Within PBE0-D3(BJ), gaseous ZnH(CF3) is found to have an electric dipole moment of 2.23 D, a highest occupied molecular orbital eigenvalue, ε_HOMO of -8.47 eV, a theoretical ΔE_HOMO-LUMO of 7.35 eV, a zero-point vibrational energy of 51.9 kJ mol⁻¹, a standard absolute molar entropy, 298 K of 314 J/(mol K) and a strongest infrared absorption peak, harmonic wavenumber of 1078 cm⁻¹. Within BEEF-vdW on rev-vdW-DF2 geometries, an ordered monolayer of the thiol C6H6S (R-SH → RS* + H*, R = phenyl, H* on a surface anion) on bare (-111) surface of the monoclinic polymorph of ZrO2 (remark: this kind of calculation missed its lab check; at one density or more, protons moved, so the layer isn't quite the equation's product) is found to have a most favorable packing density by energy per molecule (2.25 or 4.51) of 2.25 molecules/nm². TiBr3 (R-3) was studied in rev-vdW-DF2 (remark: not checked against measurements; has imaginary modes; open d shells are described poorly without a U), where its formation energy (from solid Ti and Br₂ gas) equals -1.5 eV/atom. Cd (single atom) / free-standing pristine 1L 1H-WSe2 was studied in rev-vdW-DF2 on r²SCAN+rVV10 geometries (remark: the same calculation in r2SCAN+rVV10 missed its lab check), where its E_bind at the most favourable binding site, free-atom reference, positive when bound equals 0.16 eV and its transition-state energy for penetration relative to the free atom equals 6.17 eV. The ligand transfer O* + PCl3 → O-PCl2* + Cl*, which hands Cl to a top Si atom (originally bonded to 4 O) on amorphous SiO2 with 1.4 free OH per nm² (1.45 nm² cell) was studied in ωB97M-V//r²SCAN+rVV10 with a CCSD(T) cluster correction (remark: not checked against measurements; one patch of a glass that a learned potential made; the site is in a strained three-membered ring; the surface is metastable, as it has a lower form), where its adsorption energy before reaction (negative if bound) equals -0.52 eV and its product energy with respect to the separated reactants equals -1.60 eV. the reaction Ti(N(CH3)2)3(Cp)* → Ti(cyclo[CCHCHCHCH])(N(CH3)2)3* + H* on Al-terminated γ-TiAl(110) was studied in optB88-vdW//rev-vdW-DF2 (remark: the same calculation in rev-vdW-DF2 missed its lab check), where its intrinsic activation energy of the surface step, from the adsorbed reactant equals 1.20 eV and its apparent activation energy relative to the gas-phase reactant equals 0.01 eV. Within r²SCAN+rVV10, wurtzite GaN with Ca on 25% of the cation sites and Si on 25% of the cation sites (stress-free, one quasi-random Ga24Ca12Si12N48 cell) (remark: not checked against measurements) is found to have an a-axis length of 3.279 angstrom and a cell length c of 5.173 angstrom. Within r2SCAN, the In-C pair (In_Si–C_Si) in diamond cubic Si (Fd-3m, No. 227) (charge -1, C3v symmetry, local vibrational mode: the highest of 2, 2-fold degenerate) is found to have a harmonic isotope shift ν(¹³C) − ν(¹²C) for substitution of the defect C atom of -21.1 cm⁻¹.